{"compound": "reaction CN* → C* + N* on Ir(211) precovered with 3.7 CHC per nm²", "system": "1.09 nm² cell", "method": "harmonic transition-state theory on RPBE//rev-vdW-DF2", "remark": "the barrier may be far too high, as the path may not begin at the reactant's lowest pose; the layer rearranges into a higher form than its reference, and a lower one may exist; the search may have missed a lower arrangement of the layer", "log10 of the forward rate coefficient in s⁻¹ at 200 °C": -10.5, "log10 of the forward rate coefficient in s⁻¹ at 300 °C": -6.5, "log10 of the forward rate coefficient in s⁻¹ at 400 °C": -3.8, "log10 of the reverse rate constant in s⁻¹ at 300 °C, per site at unit coverages": 1.3}
{"compound": "surface reaction CCCHO* + O* ⟶ CCCO* + OH* on the Rh(100) slab", "method": "harmonic transition-state theory on optB88-vdW//rev-vdW-DF2", "remark": "the same calculation in rev-vdW-DF2 missed its lab check on barriers", "lg(k_f/s⁻¹) at 200 °C, site-normalised, unit coverages": 0.6, "lg(k_f/s⁻¹) at 300 °C, site-normalised, unit coverages": 3.0, "lg(k_f/s⁻¹) at 400 °C, site-normalised, unit coverages": 4.6, "log10 of the reverse rate constant in s⁻¹ at 300 °C, per site at unit coverages": 2.6}
{"compound": "elementary step SiHCl3* → SiCl3* + H* on the Si termination of NbSi2(10-12) at 6.5 nm⁻² Br precoverage", "system": "1.53 nm² cell", "method": "harmonic transition-state theory on optB88-vdW//rev-vdW-DF2", "remark": "the same calculation in rev-vdW-DF2 missed its lab check on clean surfaces' barriers; the surface itself rearranges; the barrier may be too high, as the path starts above the reactants' lowest state; the layer rearranges into a higher form than its reference, and a lower one may exist; may be too fast, as any rise to the separated fragments isn't counted", "log10 of the forward rate coefficient in s⁻¹ at 200 °C": -3.4, "log10 of the forward rate coefficient in s⁻¹ at 300 °C": -0.8, "log10 of the forward rate coefficient in s⁻¹ at 400 °C": 1.0}
{"compound": "step Mo(CO)4* → Mo(CO)3* + CO* on the tetragonal polymorph of MoSi2, (110) facet, Mo/Si-terminated", "method": "harmonic transition-state theory on r2SCAN+rVV10//rev-vdW-DF2", "remark": "the same calculation in rev-vdW-DF2 missed its lab check on barriers; a ligand is bound by another atom than usual", "log10 of the forward rate coefficient in s⁻¹ at 200 °C": 11.2, "log10 of the forward rate coefficient in s⁻¹ at 300 °C": 11.7, "log10 of the forward rate coefficient in s⁻¹ at 400 °C": 12.0}
{"compound": "Si2H6* dissociation to 2 SiH3* on Ru(10-15) pre-covered with 8.9 O atoms/nm²", "system": "1.35 nm² cell", "method": "harmonic transition-state theory on RPBE//rev-vdW-DF2", "remark": "it may split as it lands; the layer rearranges into a higher form than its reference, and a lower one may exist; the search may have missed a lower arrangement of the layer", "log10 of the forward rate coefficient in s⁻¹ at 200 °C": 7.5, "log10 of the forward rate coefficient in s⁻¹ at 300 °C": 8.4, "log10 of the forward rate coefficient in s⁻¹ at 400 °C": 9.1}
{"compound": "AlI3* decomposition to AlI2* + I* over Al/Ir-terminated IrAl(110) with 15.6 atoms/nm² of predeposited iridium", "system": "1.02 nm² cell", "method": "harmonic transition-state theory on RPBE//rev-vdW-DF2", "remark": "a bond is so stretched that an adsorbate may be little more than its pieces; an adsorbed state may be short-lived; it may split as it lands; may be too fast, as any rise to the separated fragments isn't counted", "log10 of the forward rate coefficient in s⁻¹ at 200 °C": 9.6, "log10 of the forward rate coefficient in s⁻¹ at 300 °C": 10.1, "log10 of the forward rate coefficient in s⁻¹ at 400 °C": 10.4}
{"compound": "*CH2C(CH2)N → *CH2CN + *CH2 on the Al-terminated (100) facet of NiAl", "method": "harmonic transition-state theory on rev-vdW-DF2", "remark": "this method missed its lab check on barriers", "log10 of the forward rate coefficient in s⁻¹ at 200 °C": -11.1, "log10 of the forward rate coefficient in s⁻¹ at 300 °C": -6.7, "log10 of the forward rate coefficient in s⁻¹ at 400 °C": -3.5, "log10 of the reverse rate constant in s⁻¹ at 300 °C, per site at unit coverages": -2.7}
{"compound": "reaction cyclo[CH(Si)CHCHCHCH]* → (Cp)* + Si* on Ni/Si-terminated NiSi(010) (axes b < a < c)", "method": "harmonic transition-state theory on r2SCAN+rVV10//rev-vdW-DF2", "remark": "the same calculation in rev-vdW-DF2 missed its lab check on barriers", "log10 of the forward rate coefficient in s⁻¹ at 200 °C": 7.5, "log10 of the forward rate coefficient in s⁻¹ at 300 °C": 8.6, "log10 of the forward rate coefficient in s⁻¹ at 400 °C": 9.4, "log10 of the reverse rate constant in s⁻¹ at 300 °C, per site at unit coverages": 5.3}
{"compound": "reaction Co(tmeda)(C2H4)* → Co(tmeda)* + C2H4* on Co(0001)", "system": "tmeda: tetramethylethylenediamine", "method": "harmonic transition-state theory on RPBE//rev-vdW-DF2", "log10 of the forward rate coefficient in s⁻¹ at 200 °C": 12.0, "log10 of the forward rate coefficient in s⁻¹ at 300 °C": 12.1, "log10 of the forward rate coefficient in s⁻¹ at 400 °C": 12.2, "log10 of the reverse rate constant in s⁻¹ at 300 °C, per site at unit coverages": 5.1}
{"compound": "reaction HfH(cyclo[CCHCHCHCH])CpCl* → HfHCpCl* + cyclo[CCHCHCHCH]* on Hf/N-terminated HfN(100)", "method": "harmonic transition-state theory on rev-vdW-DF2", "remark": "this method missed its lab check on barriers", "log10 of the forward rate coefficient in s⁻¹ at 200 °C": -3.8, "log10 of the forward rate coefficient in s⁻¹ at 300 °C": -0.9, "log10 of the forward rate coefficient in s⁻¹ at 400 °C": 1.2, "log10 of the reverse rate constant in s⁻¹ at 300 °C, per site at unit coverages": 4.1}
{"compound": "reaction AlH3(N(CH3)3)* → AlH2(N(CH3)3)* + H* on Al/Sc-terminated Al3Sc(111) precovered with 2.5 (MeCp) per nm²", "system": "2.03 nm² cell", "method": "harmonic transition-state theory on r2SCAN+rVV10//rev-vdW-DF2", "remark": "the same calculation in rev-vdW-DF2 missed its lab check on clean surfaces' barriers; the surface itself rearranges; the layer rearranges into a higher form than its reference, and a lower one may exist; it may split as it lands; may include a further rebuilding of the surface; may be too fast, as any rise to the separated fragments isn't counted", "log10 of the forward rate coefficient in s⁻¹ at 200 °C": 10.0, "log10 of the forward rate coefficient in s⁻¹ at 300 °C": 10.4, "log10 of the forward rate coefficient in s⁻¹ at 400 °C": 10.6}
{"compound": "reaction AlH3(N(CH3)3)* → AlH3* + N(CH3)3* on Al-terminated D023-ZrAl3(110)", "method": "harmonic transition-state theory on r2SCAN+rVV10//rev-vdW-DF2", "remark": "the same calculation in rev-vdW-DF2 missed its lab check on barriers", "log10 of the forward rate coefficient in s⁻¹ at 200 °C": 4.6, "log10 of the forward rate coefficient in s⁻¹ at 300 °C": 6.1, "log10 of the forward rate coefficient in s⁻¹ at 400 °C": 7.1, "log10 of the reverse rate constant in s⁻¹ at 300 °C, per site at unit coverages": 4.0, "log10 of the reaction probability per incident gas molecule at 300 °C": 0.0}
{"compound": "AlH(CH3)2* + CuI* -> AlH(CH3)2I* + Cu* on Al/Cu-terminated θ CuAl2 (101)", "method": "harmonic transition-state theory on r2SCAN+rVV10//rev-vdW-DF2", "remark": "the same calculation in rev-vdW-DF2 missed its lab check on barriers", "lg(k_f/s⁻¹) at 200 °C, site-normalised, unit coverages": 3.0, "lg(k_f/s⁻¹) at 300 °C, site-normalised, unit coverages": 4.7, "lg(k_f/s⁻¹) at 400 °C, site-normalised, unit coverages": 5.8}
{"compound": "reaction Al(acac)Cl* → AlCl* + acac* on Al-terminated Ni2Al3(10-11)", "system": "acac: acetylacetonate", "method": "harmonic transition-state theory on r2SCAN+rVV10//rev-vdW-DF2", "remark": "the same calculation in rev-vdW-DF2 missed its lab check on barriers; no saddle was found on the path", "log10 of the forward rate coefficient in s⁻¹ at 200 °C": 1.2, "log10 of the forward rate coefficient in s⁻¹ at 300 °C": 3.6, "log10 of the forward rate coefficient in s⁻¹ at 400 °C": 5.3, "log10 of the reverse rate constant in s⁻¹ at 300 °C, per site at unit coverages": 4.8}
{"compound": "scission of surface-bound CH3N(CH3)CH2CH2NCH2 into surface-bound CH3N(CH3)CH2CH2N and CH2 on the Co/Si termination of CoSi2(110)", "method": "harmonic transition-state theory on RPBE//rev-vdW-DF2", "log10 of the forward rate coefficient in s⁻¹ at 200 °C": 4.0, "log10 of the forward rate coefficient in s⁻¹ at 300 °C": 5.6, "log10 of the forward rate coefficient in s⁻¹ at 400 °C": 6.7, "log10 of the reverse rate constant in s⁻¹ at 300 °C, per site at unit coverages": -2.6, "log10 of the reaction probability per incident gas molecule at 300 °C": -6.7}
{"compound": "dissociation of Mo(HBr)NBr2* into MoNBr2* and HBr* on Mo/N-terminated β-Mo2N(001)", "method": "harmonic transition-state theory on RPBE//rev-vdW-DF2", "remark": "a bond is so stretched that an adsorbate may be little more than its pieces; the saddle has no imaginary mode on a rigid slab", "log10 of the forward rate coefficient in s⁻¹ at 200 °C": 12.1, "log10 of the forward rate coefficient in s⁻¹ at 300 °C": 12.1, "log10 of the forward rate coefficient in s⁻¹ at 400 °C": 12.1}